DFT results

Task: estimate the r2SCAN+rVV10 result for RP-structured Ba₄Hf₃O₁₀ ((001)-oriented film under +2% biaxial strain, space group I4/mmm) (remark: not checked against measurements; functionals give different space groups).
Answer: effective coordination number of Hf 6, largest hafnium shift from the ideal position 0.04 Å and largest oxygen shift from the ideal position 0.04 Å